{"formula": "cleavage of the ZrHCl2–H bond in gas-phase ZrH2Cl2", "xc": "ωB97M-V//ωB97X-D3(BJ)", "remark": "not checked against measurements", "BDE(0 K) [eV]": 2.99}
{"formula": "the gas-phase dissociation Sn(NH2)2 → Sn(NH2) + NH2", "xc": "PBE0-D3(BJ)//ωB97X-D3(BJ)", "remark": "not checked against measurements", "BDE(0 K) [eV]": 3.12}
{"formula": "cleavage of the Os(OH)3–OH bond in gas-phase Os(OH)4", "xc": "B2GP-PLYP-D3(BJ)//ωB97X-D3(BJ)", "remark": "not checked against measurements; a ground state's spin is unsure", "BDE(0 K) [eV]": 3.13}
{"formula": "the gas-phase dissociation SiOCl(OH) → SiO(OH) + Cl", "xc": "PBE0-D3(BJ)//ωB97X-D3(BJ)", "remark": "not checked against measurements", "BDE(0 K) [eV]": 4.42}
{"formula": "gas-phase dissociation IrCp(cod) → Ir(cod) + Cp", "case": "cod: 1,5-cyclooctadiene", "xc": "ωB97M-V//ωB97X-D3(BJ)", "remark": "not checked against measurements", "BDE(0 K) [eV]": 5.06}
{"formula": "cleavage of the SnCl2–H2O bond in gas-phase SnCl2(OH2)", "xc": "B2GP-PLYP-D3(BJ)//ωB97X-D3(BJ)", "remark": "not checked against measurements", "BDE(0 K) [eV]": 0.62}
{"formula": "cleavage of the FeF–CO bond in gas-phase FeF(CO)", "xc": "r²SCAN-D4//ωB97X-D3(BJ)", "remark": "not checked against measurements; a ground state's spin is unsure", "BDE(0 K) [eV]": 1.86}
{"formula": "cleavage of the MoOCl2(AsH3)–O bond in gas-phase MoO2Cl2(AsH3)", "xc": "r²SCAN-D4//ωB97X-D3(BJ)", "remark": "not checked against measurements; a ground state's spin is unsure", "BDE(0 K) [eV]": 6.01}